Computed values

crystal  symmetry  system  functional  result
tetragonal LiAuGa₂Te₄  I4̄, tetragonal  -  r²SCAN+rVV10  net magnetic moment μ 0.0 μB/atom
triclinic Ge₄TeO₁₁  P1̄, triclinic  -  r2SCAN  crystallographic density Dx 6.33 g/cm^3; E_hull (compound itself excluded from the hull) 59 meV atom⁻¹; cohesive energy 4.60 eV/atom
rhombohedral MgCdTeSe  R3m, rhombohedral  -  r²SCAN+rVV10  ΔHf -0.9 eV/atom
orthorhombic BaCdGeS₄  Fdd2, orthorhombic  -  r2SCAN  optical permittivity ε_opt 4.83
tetragonal K₂FeV₂O₇  P4̄2₁m, tetragonal  -  r²SCAN+U  G 18 GPa; Young modulus 46 GPa
monoclinic BaPbAl₄O₈  P2₁, monoclinic  -  a fit to the RPA's screening (on r²SCAN's bands)  inverse screening length 1.31 Å⁻¹
trigonal CaMgHgP₂  P3m1, trigonal  temperature: 300  Boltzmann equation in PET-MAD, on a structure that the potential relaxed and DFT didn't  wave-like tunneling fraction of κL at 300 K from the Boltzmann transport equation with a machine learning potential 4.86 %; four-phonon scattering fraction for heat-carrying phonons at 300 K (BTE, MLIP) 9.4 %; Λ at κ_cum/κL = 0.5 (MLP-based phonon BTE, 300 K) 28.1 nm; a-axis lattice thermal conductivity at 300 K (BTE, machine-learned potential) 2.41 W/(m·K); lattice thermal conductivity along the b axis at 300 K from the Boltzmann transport equation with a machine-learning potential 2.41 W/(m·K); c-axis κ_lat at 300 K from Boltzmann transport with a machine-learned force field 1.94 W/(m·K)
cubic BaSrZnMoO₆  F4̄3m, cubic  -  PBEsol  cell volume per atom 13 Å³ per atom